Simulation summary

ScAlN2 (P3m1), -1.5% uniaxial strain along [11-20] by r2SCAN => lattice constant a 3.318 Å, lattice constant c 5.221 Å, density 3.364 g/cm³, mean distance to the nearest neighbour 1.935 Å, shortest distance from Sc to its first shell of neighbours 2.022 Å, longest distance from Sc to its first shell of neighbours 2.161 Å
moganite (SiO2) (C2/c) by optB88-vdW => theoretical band gap 5.8 eV; vs lab value: SiO2 (phase not stated): band gap = 9.0 eV (indirect)
Ag₂HgSnS₄ (I-42m) by HSE06 => theoretical band gap 1.0 eV; vs lab value: Ag2HgSnS4 (orthorhombic): band gap = 1.38 eV (298 K)
PtCu (Pm-3m) by BEEF-vdW => volume 14 Å³ per atom
copper tantalum selenide (P-43m) by PET-OMAD-S (machine-learned potential) => volume 21 Å³ per atom
CoGaGe (F-43m) by LDA => density of states within about 0.2 eV of the Fermi level 0.615 states/eV per atom, mean Fermi velocity 6.151 10⁵ m/s, shear modulus (Hill average) 47.34 GPa, Young's modulus (Hill average) 128.7 GPa, elastic constant C11 205.5 GPa, elastic constant C12 124.9 GPa
LuAgOS (Cmme) by AM05 => electron effective mass 0.82 electron masses
sodium hexafluorostannate (P-31m) by SG4 => static dielectric constant 5
Cs₄H₄S₂TeSe (Cm) by PBEsol => formation energy -0.7 eV per atom
MgCd₂SeTe₂ (Cm) by PBEsol (remark: without LO-TO splitting) => highest zone-center phonon 278 cm⁻¹
La₂Ir (P-3m1) by HSE06 => volume 36 Å³ per atom
GaAlN2 (Pmn21) by PBEsol (remark: without LO-TO splitting) => highest zone-center phonon 712 cm⁻¹